Relaxed structures from a DFT study of interstitial Hf at the 90° Shockley partial in Si (Fd-3m)

They can include metastable forms and reference structures, such as a clean host or a free molecule. Learned potentials proposed many of the starting structures, and made any amorphous part.

The defect in the dipole's cell (HfSi576, charge +1, net moment 1 μB), relaxed in r2SCAN:
577
Lattice="18.8433 -18.9121 -0.0004 21.0148 18.9121 -0.0003 0 0 15.3992" pbc="T T T"
Si 16.477 -12.977 0.033
Si 23.09 -12.993 0.043
Si 18.689 -12.195 0.033
Si 25.262 -12.158 0.038
Si 11.936 -9.844 0.026
Si 7.474 -6.657 0.048
Si 9.704 -5.789 0.044
Si 35.418 2.766 0.043
Si 30.807 3.383 0.022
Si 30.739 5.805 0.039
Si 32.973 6.67 0.034
Si 26.258 9.048 0.006
Si 28.495 9.855 0.028
Si 15.155 12.199 0.029
Si 21.753 12.211 0.032
Si 17.34 13.005 0.028
Si 23.969 12.995 0.044
Si 21.02 -16.153 0.091
Si 16.603 -15.335 0.064
Si 9.693 -3.372 0.065
Si 5.069 -2.751 0.101
Si 31.733 -2.746 0.085
Si 38.007 -0.391 0.145
Si 35.774 0.419 0.15
Si 8.652 2.898 0.127
Si 4.351 3.567 0.096
Si 17.248 15.355 0.064
Si 23.873 15.355 0.082
Si 19.428 16.159 0.078
Si 31.389 -0.396 0.247
Si 2.494 0.402 0.175
Si 4.748 -0.394 0.251
Si 9.092 0.619 0.53
Si 11.359 0.631 1.427
Si 15.737 -0.393 1.696
Si 24.629 0.392 1.732
Si 26.323 -3.674 1.842
Si 13.144 -3.472 1.825
Si 19.884 -3.542 1.837
Si 15.442 -2.739 1.824
Si 22.118 -2.742 1.835
Si 28.745 -0.892 1.768
Si 22.375 -0.392 1.776
Si 17.997 0.4 1.764
Si 24.952 2.727 1.843
Si 18.281 2.75 1.822
Si 11.778 2.913 1.786
Si 13.992 3.601 1.807
Si 20.519 3.553 1.839
Si 14.054 5.94 1.846
Si 21.934 -9.861 1.921
Si 15.304 -9.825 1.924
Si 28.521 -9.792 1.872
Si 24.127 -9.067 1.915
Si 17.534 -9.048 1.916
Si 30.731 -6.773 1.873
Si 17.555 -6.687 1.878
Si 24.122 -6.734 1.881
Si 26.321 -5.992 1.865
Si 13.082 -5.853 1.878
Si 19.785 -5.9 1.874
Si 32.892 -5.915 1.944
Si 28.553 -3.147 1.86
Hf 29.993 1.21 1.908
Si 27.262 3.462 1.859
Si 20.628 5.912 1.873
Si 27.352 5.855 1.895
Si 29.604 6.629 1.948
Si 16.256 6.719 1.868
Si 22.862 6.699 1.884
Si 9.69 6.803 1.864
Si 16.274 9.066 1.904
Si 22.897 9.063 1.918
Si 11.903 9.82 1.871
Si 25.13 9.842 1.931
Si 18.474 9.861 1.914
Si 17.713 -16.143 2.007
Si 19.907 -15.352 2.009
Si 13.125 -12.983 1.967
Si 19.791 -12.999 1.966
Si 15.351 -12.191 1.957
Si 21.986 -12.21 1.962
Si 10.818 -9.026 1.952
Si 10.826 -6.62 1.956
Si 6.318 -5.89 1.978
Si 32.808 -3.562 1.991
Si 6.246 -3.517 2.014
Si 34.982 -2.769 1.993
Si 8.466 -2.65 2.026
Si 5.447 2.767 2.033
Si 32.129 2.792 2.006
Si 34.343 3.569 1.992
Si 7.574 3.661 2.04
Si 7.513 5.993 1.97
Si 29.613 9.035 1.953
Si 18.437 12.215 1.951
Si 25.107 12.214 1.963
Si 20.638 13.003 1.961
Si 20.537 15.358 2
Si 22.735 16.149 2.013
Si 1.429 -0.401 2.095
Si 34.74 -0.411 2.088
Si 39.041 0.411 2.081
Si 5.812 0.42 2.202
Si 32.516 0.354 2.204
Si 8.091 -0.312 2.389
Si 12.373 -0.303 3.421
Si 14.665 0.409 3.596
Si 12.022 -2.645 3.741
Si 19.063 -0.398 3.699
Si 25.571 -0.423 3.685
Si 27.81 0.257 3.669
Si 21.315 0.408 3.713
Si 14.998 2.753 3.723
Si 17.218 3.548 3.75
Si 10.778 3.761 3.736
Si 18.636 -9.843 3.848
Si 25.222 -9.832 3.845
Si 20.849 -9.056 3.842
Si 27.419 -9.058 3.803
Si 14.17 -9.049 3.846
Si 14.193 -6.667 3.808
Si 20.865 -6.699 3.807
Si 27.411 -6.74 3.795
Si 29.638 -6.078 3.806
Si 16.447 -5.902 3.798
Si 23.075 -5.906 3.803
Si 29.646 -3.779 3.817
Si 23.157 -3.551 3.772
Si 16.541 -3.539 3.756
Si 18.801 -2.75 3.76
Si 25.371 -2.777 3.766
Si 28.332 2.619 3.81
Si 21.6 2.758 3.762
Si 23.863 3.546 3.773
Si 17.321 5.907 3.787
Si 23.968 5.908 3.806
Si 10.783 6.067 3.777
Si 13.001 6.746 3.775
Si 19.537 6.704 3.801
Si 26.225 6.667 3.821
Si 13.001 9.067 3.795
Si 19.568 9.063 3.835
Si 15.187 9.868 3.826
Si 21.784 9.851 3.847
Si 21.018 -16.155 3.943
Si 16.591 -15.342 3.932
Si 16.469 -12.985 3.892
Si 23.087 -12.996 3.894
Si 18.682 -12.202 3.886
Si 25.259 -12.164 3.89
Si 11.93 -9.851 3.875
Si 7.475 -6.659 3.897
Si 9.705 -5.789 3.893
Si 9.695 -3.373 3.915
Si 31.708 -2.738 3.898
Si 30.752 3.363 3.917
Si 4.35 3.564 3.947
Si 30.719 5.792 3.875
Si 32.959 6.657 3.89
Si 26.257 9.051 3.851
Si 28.495 9.853 3.879
Si 15.147 12.212 3.862
Si 21.752 12.211 3.882
Si 17.332 13.013 3.877
Si 23.969 12.994 3.893
Si 17.234 15.365 3.923
Si 23.873 15.354 3.932
Si 19.417 16.161 3.929
Si 5.069 -2.752 3.952
Si 37.96 -0.393 4.004
Si 2.492 0.4 4.03
Si 35.403 2.758 3.961
Si 8.654 2.898 3.977
Si 4.748 -0.395 4.103
Si 31.112 -0.43 4.142
Si 35.7 0.402 4.051
Si 9.097 0.62 4.379
Si 11.364 0.632 5.276
Si 28.957 -0.625 5.454
Si 15.737 -0.393 5.548
Si 17.995 0.401 5.619
Si 24.582 0.4 5.636
Si 11.781 2.914 5.636
Si 28.52 -9.801 5.724
Si 30.736 -6.801 5.731
Si 17.548 -6.693 5.73
Si 24.144 -6.708 5.731
Si 13.082 -5.854 5.728
Si 19.778 -5.905 5.728
Si 26.347 -5.945 5.715
Si 26.394 -3.612 5.692
Si 13.144 -3.472 5.675
Si 19.875 -3.546 5.694
Si 28.602 -2.918 5.694
Si 15.442 -2.739 5.675
Si 22.105 -2.745 5.696
Si 22.345 -0.393 5.655
Si 24.948 2.739 5.697
Si 18.281 2.751 5.673
Si 27.251 3.489 5.745
Si 13.994 3.602 5.656
Si 20.518 3.553 5.691
Si 14.055 5.941 5.696
Si 20.628 5.912 5.723
Si 27.34 5.867 5.745
Si 16.256 6.721 5.714
Si 22.863 6.699 5.736
Si 9.69 6.796 5.715
Si 16.272 9.07 5.746
Si 11.906 9.799 5.726
Si 13.099 -13.012 5.822
Si 19.793 -12.996 5.817
Si 15.326 -12.206 5.809
Si 21.989 -12.203 5.813
Si 21.942 -9.851 5.772
Si 15.294 -9.837 5.776
Si 17.524 -9.055 5.768
Si 10.816 -9.028 5.803
Si 24.136 -9.049 5.766
Si 10.826 -6.622 5.806
Si 6.319 -5.891 5.827
Si 32.886 -5.918 5.78
Si 32.804 -3.567 5.813
Si 34.964 -2.747 5.846
Si 7.512 5.989 5.821
Si 29.602 6.619 5.804
Si 29.614 9.028 5.801
Si 22.897 9.062 5.768
Si 25.13 9.841 5.781
Si 18.473 9.862 5.762
Si 18.434 12.216 5.797
Si 25.107 12.213 5.812
Si 20.635 13.003 5.81
Si 20.532 15.359 5.849
Si 17.715 -16.144 5.864
Si 19.909 -15.35 5.861
Si 6.247 -3.518 5.863
Si 8.467 -2.651 5.875
Si 1.418 -0.405 5.943
Si 39.023 0.407 5.928
Si 31.972 2.66 5.873
Si 5.447 2.765 5.882
Si 34.19 3.533 5.85
Si 7.574 3.659 5.89
Si 22.732 16.147 5.862
Si 34.563 -0.406 5.963
Si 5.818 0.419 6.05
Si 32.25 0.313 6.068
Si 8.095 -0.313 6.237
Si 12.374 -0.302 7.272
Si 27.963 0.304 7.402
Si 14.667 0.41 7.449
Si 25.69 -0.404 7.517
Si 27.415 -6.738 7.64
Si 29.634 -6.062 7.64
Si 29.638 -3.761 7.618
Si 16.539 -3.538 7.608
Si 23.178 -3.539 7.621
Si 25.396 -2.751 7.607
Si 18.796 -2.749 7.615
Si 12.022 -2.645 7.591
Si 19.054 -0.396 7.561
Si 21.3 0.411 7.584
Si 28.393 2.64 7.637
Si 14.999 2.754 7.574
Si 21.599 2.76 7.617
Si 23.862 3.549 7.63
Si 17.219 3.551 7.602
Si 10.779 3.759 7.587
Si 17.32 5.91 7.637
Si 10.784 6.064 7.628
Si 13.002 6.741 7.628
Si 16.462 -12.989 7.738
Si 23.089 -12.995 7.743
Si 18.677 -12.202 7.734
Si 25.26 -12.162 7.739
Si 11.931 -9.848 7.727
Si 18.637 -9.843 7.697
Si 25.224 -9.829 7.694
Si 20.851 -9.052 7.691
Si 27.42 -9.055 7.651
Si 14.169 -9.047 7.696
Si 7.476 -6.66 7.745
Si 14.193 -6.666 7.658
Si 20.873 -6.694 7.656
Si 16.445 -5.901 7.65
Si 23.085 -5.894 7.652
Si 9.705 -5.789 7.743
Si 30.722 5.795 7.741
Si 23.968 5.91 7.659
Si 19.538 6.704 7.651
Si 26.223 6.673 7.677
Si 32.952 6.666 7.741
Si 13.003 9.06 7.651
Si 19.568 9.062 7.683
Si 26.256 9.054 7.704
Si 21.785 9.849 7.697
Si 15.188 9.867 7.671
Si 28.496 9.852 7.727
Si 15.148 12.209 7.701
Si 21.752 12.209 7.73
Si 17.332 13.012 7.724
Si 23.97 12.991 7.742
Si 21.023 -16.155 7.791
Si 16.565 -15.348 7.772
Si 9.695 -3.373 7.764
Si 31.757 -2.865 7.79
Si 5.069 -2.754 7.799
Si 37.929 -0.393 7.843
Si 35.367 2.759 7.78
Si 8.654 2.896 7.827
Si 30.728 3.382 7.756
Si 4.353 3.566 7.796
Si 17.229 15.364 7.764
Si 23.873 15.351 7.78
Si 19.411 16.163 7.774
Si 4.752 -0.397 7.946
Si 2.5 0.401 7.867
Si 35.655 0.398 7.873
Si 31.294 -0.587 8.131
Si 9.096 0.618 8.229
Si 11.362 0.631 9.126
Si 29.068 -0.622 9.197
Si 15.735 -0.392 9.404
Si 26.424 -3.591 9.53
Si 13.143 -3.471 9.526
Si 19.886 -3.541 9.542
Si 28.639 -2.904 9.517
Si 15.441 -2.738 9.527
Si 22.12 -2.737 9.541
Si 22.392 -0.388 9.496
Si 17.994 0.403 9.479
Si 24.65 0.402 9.464
Si 24.97 2.745 9.547
Si 18.282 2.753 9.526
Si 11.78 2.912 9.486
Si 13.993 3.601 9.508
Si 20.521 3.554 9.547
Si 14.055 5.939 9.548
Si 15.297 -9.835 9.624
Si 21.948 -9.845 9.62
Si 28.521 -9.798 9.573
Si 17.528 -9.052 9.616
Si 24.143 -9.04 9.614
Si 30.734 -6.785 9.573
Si 17.554 -6.69 9.579
Si 24.158 -6.697 9.579
Si 32.909 -5.964 9.648
Si 13.081 -5.852 9.578
Si 19.785 -5.9 9.576
Si 26.363 -5.928 9.56
Si 27.27 3.483 9.56
Si 20.629 5.913 9.575
Si 27.342 5.86 9.597
Si 16.255 6.725 9.564
Si 22.864 6.698 9.59
Si 9.69 6.799 9.565
Si 16.271 9.074 9.597
Si 22.897 9.061 9.62
Si 11.903 9.811 9.573
Si 25.132 9.838 9.636
Si 18.474 9.86 9.61
Si 18.435 12.213 9.643
Si 17.712 -16.141 9.699
Si 19.907 -15.348 9.704
Si 13.102 -13.011 9.666
Si 19.796 -12.993 9.663
Si 15.328 -12.204 9.656
Si 21.992 -12.198 9.661
Si 10.815 -9.023 9.652
Si 10.825 -6.619 9.656
Si 6.319 -5.892 9.677
Si 32.85 -3.633 9.699
Si 6.246 -3.519 9.712
Si 34.986 -2.754 9.703
Si 8.466 -2.652 9.725
Si 39.04 0.412 9.746
Si 31.974 2.661 9.698
Si 5.449 2.766 9.731
Si 34.193 3.531 9.692
Si 7.576 3.66 9.739
Si 7.513 5.991 9.67
Si 29.599 6.633 9.654
Si 29.612 9.035 9.654
Si 25.107 12.211 9.665
Si 20.636 13.003 9.657
Si 20.532 15.358 9.693
Si 22.732 16.147 9.707
Si 1.427 -0.403 9.775
Si 34.624 -0.407 9.839
Si 5.815 0.419 9.898
Si 32.335 0.318 9.996
Si 8.093 -0.314 10.087
Si 12.369 -0.303 11.123
Si 28.077 0.297 11.21
Si 25.769 -0.402 11.345
Si 14.659 0.41 11.299
Si 25.417 -2.742 11.445
Si 12.02 -2.645 11.442
Si 19.077 -0.395 11.409
Si 21.337 0.408 11.429
Si 14.996 2.754 11.425
Si 10.778 3.76 11.437
Si 18.643 -9.837 11.545
Si 25.227 -9.825 11.542
Si 14.173 -9.042 11.544
Si 20.857 -9.046 11.54
Si 27.423 -9.048 11.5
Si 14.196 -6.663 11.507
Si 20.881 -6.688 11.504
Si 27.422 -6.728 11.486
Si 29.64 -6.047 11.488
Si 16.449 -5.898 11.498
Si 23.095 -5.887 11.498
Si 29.651 -3.741 11.46
Si 16.544 -3.535 11.457
Si 23.194 -3.531 11.464
Si 18.803 -2.747 11.462
Si 28.427 2.642 11.46
Si 21.61 2.758 11.47
Si 23.877 3.542 11.479
Si 17.215 3.553 11.451
Si 17.318 5.913 11.487
Si 23.973 5.905 11.513
Si 10.783 6.065 11.477
Si 13 6.746 11.477
Si 19.536 6.706 11.501
Si 26.231 6.661 11.529
Si 13.001 9.066 11.499
Si 19.567 9.064 11.533
Si 15.192 9.858 11.534
Si 21.784 9.851 11.547
Si 21.022 -16.153 11.635
Si 16.582 -15.338 11.616
Si 16.473 -12.98 11.583
Si 23.09 -12.992 11.591
Si 18.686 -12.195 11.582
Si 25.262 -12.158 11.588
Si 11.935 -9.842 11.574
Si 7.474 -6.659 11.598
Si 9.704 -5.789 11.594
Si 9.693 -3.373 11.615
Si 31.781 -2.874 11.642
Si 5.069 -2.753 11.648
Si 35.391 2.769 11.616
Si 30.752 3.395 11.588
Si 4.353 3.567 11.643
Si 30.732 5.805 11.582
Si 32.962 6.674 11.585
Si 26.259 9.046 11.56
Si 28.496 9.854 11.58
Si 15.158 12.195 11.576
Si 21.751 12.211 11.579
Si 17.341 13.003 11.575
Si 23.969 12.993 11.592
Si 17.245 15.351 11.616
Si 23.872 15.354 11.628
Si 19.423 16.16 11.625
Si 37.999 -0.389 11.677
Si 2.494 0.401 11.713
Si 35.767 0.42 11.694
Si 8.653 2.897 11.677
Si 4.747 -0.396 11.795
Si 31.375 -0.591 12.021
Si 9.093 0.618 12.08
Si 11.358 0.631 12.977
Si 29.134 -0.615 13.068
Si 15.734 -0.393 13.247
Si 22.432 -0.392 13.345
Si 17.992 0.403 13.315
Si 24.717 0.382 13.312
Si 11.778 2.913 13.337
Si 28.522 -9.796 13.421
Si 30.736 -6.779 13.421
Si 17.557 -6.685 13.427
Si 24.161 -6.693 13.427
Si 13.082 -5.852 13.427
Si 19.789 -5.897 13.423
Si 26.366 -5.922 13.407
Si 26.426 -3.583 13.375
Si 13.143 -3.471 13.375
Si 19.892 -3.538 13.389
Si 28.64 -2.89 13.36
Si 15.441 -2.738 13.374
Si 22.129 -2.738 13.386
Si 24.982 2.729 13.402
Si 18.28 2.753 13.373
Si 27.289 3.458 13.385
Si 13.991 3.602 13.357
Si 20.518 3.555 13.39
Si 14.053 5.941 13.398
Si 20.628 5.914 13.423
Si 16.255 6.72 13.418
Si 22.863 6.7 13.436
Si 9.69 6.8 13.413
Si 11.904 9.816 13.422
Si 17.725 -16.139 13.544
Si 13.12 -12.992 13.51
Si 19.799 -12.99 13.512
Si 15.343 -12.192 13.503
Si 21.995 -12.196 13.51
Si 15.304 -9.825 13.472
Si 21.95 -9.842 13.469
Si 10.818 -9.024 13.502
Si 17.534 -9.046 13.465
Si 24.145 -9.037 13.463
Si 10.826 -6.62 13.507
Si 6.317 -5.889 13.527
Si 32.907 -5.944 13.511
Si 34.992 -2.763 13.546
Si 32.026 2.676 13.507
Si 34.226 3.558 13.528
Si 27.357 5.847 13.454
Si 7.513 5.991 13.519
Si 29.611 6.627 13.501
Si 29.615 9.033 13.506
Si 16.274 9.066 13.455
Si 22.896 9.063 13.469
Si 25.13 9.84 13.484
Si 18.475 9.859 13.463
Si 18.439 12.212 13.498
Si 25.106 12.213 13.514
Si 20.639 13.002 13.509
Si 20.539 15.358 13.545
Si 19.917 -15.345 13.552
Si 32.836 -3.604 13.58
Si 6.245 -3.517 13.563
Si 8.464 -2.651 13.575
Si 1.436 -0.401 13.635
Si 34.755 -0.403 13.628
Si 39.053 0.414 13.608
Si 5.446 2.766 13.58
Si 7.573 3.66 13.588
Si 22.737 16.149 13.56
Si 5.81 0.419 13.748
Si 32.544 0.373 13.763
Si 8.088 -0.313 13.937
Si 12.371 -0.303 14.971
Si 28.158 0.241 15.12
Si 14.662 0.409 15.147
Si 19.068 -0.396 15.243
Si 25.796 -0.408 15.239
Si 27.425 -9.045 15.348
Si 27.421 -6.724 15.335
Si 29.643 -6.037 15.336
Si 16.449 -5.899 15.347
Si 23.092 -5.892 15.348
Si 29.649 -3.725 15.3
Si 16.543 -3.537 15.304
Si 23.19 -3.533 15.315
Si 25.416 -2.75 15.299
Si 18.802 -2.748 15.307
Si 12.021 -2.645 15.291
Si 21.322 0.408 15.252
Si 28.419 2.636 15.329
Si 14.996 2.753 15.273
Si 21.604 2.758 15.311
Si 17.216 3.55 15.3
Si 23.87 3.544 15.318
Si 10.777 3.761 15.286
Si 17.32 5.908 15.338
Si 10.782 6.066 15.327
Si 12.999 6.747 15.327
Si 13.001 9.068 15.348
Si 18.643 -9.836 15.394
Si 25.227 -9.825 15.391
Si 14.175 -9.043 15.394
Si 20.856 -9.048 15.389
Si 14.195 -6.663 15.356
Si 20.878 -6.689 15.352
Si 23.97 5.906 15.357
Si 19.536 6.705 15.351
Si 26.228 6.661 15.373
Si 19.568 9.063 15.385
Si 15.191 9.86 15.385
Si 21.784 9.851 15.397
